We ran r2SCAN meta-GGA on the (11-20) CdHg2ZnS4 surface (space group P3m1, #156) (film thickness 4.0 Å) and found that its calculated energy band gap is 2.1 eV. When the (010) surface of Sr3InAlSi2 (space group Imm2) (9.5 Å film) is calculated with r2SCAN meta-GGA, the average nearest-neighbour interatomic distance is 2.850 Å, the film thickness measured between the outermost atomic centers is 7.691 Å and the minimum atomic pair distance r_min is 2.479 Å. We ran r2SCAN meta-GGA on a Br atom occupying an O lattice site (site 1 of 2) in Sr2MnAsO6 (space group I4/m, #87) (1 in every 24 substituted) and found that its calculated E_LUMO − E_HOMO is 0.000 eV. When a slab cut parallel to the (100) plane of NbPd (roughly 9 angstroms thick, using the ordered phase's crystallographic axes, outermost niobium atoms replaced by vanadium) is calculated with HSE06 hybrid DFT, the density of states within about 0.2 eV of the Fermi energy is 0.440 states/eV per atom, the near-E_F spin polarization is 24.85 % and the maximum site-projected spin moment is 2.119 μ_B. We ran DFT-LDA on RhCo2 (space group P4/nmm, #129) and found that its calculated energy band gap is 0.0 eV. When a neutral vacant Fe site (site 2 of 3) in Fe4Co3NiB4 (space group Amm2, #38) (36-atom supercell) is calculated with r2SCAN meta-GGA, the average outward relaxation of the first-neighbor shell around the defect is -0.041 Å and the maximum displacement of a host atom from its unrelaxed position is 0.122 Å. We ran DFT (PBEsol) on Sr4Ga2SiGeN2 (space group Pm) and found that its mean atomic volume is 23 Å^3/atom. When BiSe2Cl4 (space group P-1, #2) is calculated with rev-vdW-DF2, the mean atomic volume is 30 Å^3/atom. We ran PET-MAD-S 1.6+D3(BJ) (machine-learned potential) on the (100) ordered Hg0.2Zn0.8Te surface (space group I-4m2, #119) (film thickness 8.7 Å) and found that its surface energy per unit area is 0.4 J m-2. When a N atom occupying an O lattice site (site 1 of 4) in Cu2As2O7 (space group C2/c, #15) (1 in every 28 substituted) is calculated with HSE06 hybrid DFT (remark: not the ground state), the substitution energy is 4.5 eV. We ran DFT (PBEsol) on MgHgZn6S4Se4 (space group Fmm2, #42) and found that its B_0 is 66 GPa. We ran DFT (PBEsol) on the (110) TiTe4 surface (space group P4/mcc, #124) (film thickness 13.7 Å) and found that its density of states within about 0.2 eV of the Fermi energy is 0.288 states/eV per atom. We ran r2SCAN meta-GGA on a Rb atom occupying a Ba lattice site in scheelite-type BaWO4 (space group I41/a, #88) (1 in every 4 substituted) and found that its net spin magnetic moment per cell is 1 μ_B and its maximum site-projected spin moment is 0.104 μ_B. When Au7In6Sb2 (space group P-3m1, #164) is calculated with DFT (PBEsol), the density of states within about 0.4 eV of the Fermi energy is 0.387 states/eV per atom. When Y2PdAuAl4 (space group Amm2) is calculated with DFT (PBEsol), the minimum optical phonon frequency ω_min at the Γ point (imaginary modes negative) is 93.96 1/cm. When a neutral vacant Cr site in Mo3Cr (space group Pm-3n, #223) (32-atom supercell) is calculated with r2SCAN meta-GGA, the average outward relaxation of the first-neighbor shell around the defect is -0.009 Å and the maximum displacement of a host atom from its unrelaxed position is 0.016 Å. We ran MEAM (force field) on the (10-10) Ag5Cu4 surface (space group P31m, #157) (film thickness 12.4 Å) and found that its surface energy per unit area is 0.9 J m-2. We ran DFT (PBEsol) on the (010) surface of Hf2CoAu (space group P21/m) (4.2 Å film) and found that its density of states within about 0.2 eV of the Fermi energy is 0.948 states/eV per atom. When the (100) Mg3ZnIn surface (space group C2/m, #12) (film thickness 10.0 Å) is calculated with r2SCAN meta-GGA, the calculated energy band gap is 0.0 eV. When Ta substituting for Sc in ScAgGa (space group P63/mmc) (1 in 12) is calculated with r2SCAN meta-GGA, the density of states within about 0.4 eV of the Fermi energy is 0.501 states/eV per atom. We ran HSE06 hybrid DFT on the (100) Pt2Cu5Ge surface (space group Pbam, #55) (film thickness 5.2 Å) (remark: doubtful: it includes the strain energy of another functional's geometry) and found that its surface energy per unit area is 1.5 J m-2. We ran r2SCAN meta-GGA on MgScPd6 (space group P4/mmm, #123) and found that its mean atomic volume is 15 Å^3/atom. When a Ni atom occupying an Ir lattice site in a sheet of IrSF (1 in every 12 substituted) is calculated with r2SCAN+rVV10, the substitution energy is -0.3 eV. We ran DFT (PBEsol) on the (001) Ni3GeSi2 surface (space group P21/m, #11) (film thickness 7.9 Å) and found that its surface energy per unit area is 2.0 J m-2.